Simulation summary

HSE06 run on Tl₂MnBr₃Cl (Immm) finished: sizes of the largest moments within atomic spheres (Mn) = 4.41 μB
r²SCAN+rVV10 run on La2S3 (I-42d) finished: calculated band gap = 2.20 eV; vs experiment: La2S3 (phase not stated): band gap 2.77 eV
r2SCAN run on La₂TlGe₂ (P4/mbm) finished: field gradient Vzz (Ge) = -10.6 ×10²¹ V/m², field gradient's asymmetry (Ge) = 0.13, quadrupole coupling size (Ge) = 50.0 MHz, highest NQR line (Ge) = 8.33 MHz
r2SCAN run on Ta₂Co₂Au (P4/mbm) (remark: With all its spins parallel, the crystal lies 22 meV per spin above this order in r2SCAN, which is far less than in the model. So its spins don't follow the model, and none of these values can be relied on) finished: mean spins with what they induce (Co) = 0.72 μB
r2SCAN run on Sc3PtGaAl2Ge2 (Amm2) finished: mean Bader basin volume (Sc) = 11.6 Å³, mean Bader basin volume (Pt) = 31.9 Å³, mean Bader basin volume (Ga) = 17.0 Å³, mean Bader basin volume (Al) = 8.4 Å³, mean Bader basin volume (Ge) = 28.2 Å³
r2SCAN run on Ce2Pd2In (P4/mbm) finished: electrons per atom (filled shells, Ce 5d) = 2.2, band centre from the Fermi level (filled shells, Ce 5d) = -2.35 eV, electrons per atom (filled shells, Ce 4f) = 1.1, band centre from the Fermi level (filled shells, Ce 4f) = -0.35 eV, electrons per atom (filled shells, Pd 4d) = 9.2, band centre from the Fermi level (filled shells, Pd 4d) = -3.50 eV
r²SCAN+rVV10 run on KSrRhCl₆ (P3̄1c) finished: electron mass (in the ab plane) = 18 m_e, electron mass (along c) = 15 m_e
r2SCAN run on SrAg₁₀Al₂ (Fmmm) finished: resistivity times mean free path along worst axis = 18.8 ×10⁻¹⁶ Ω m²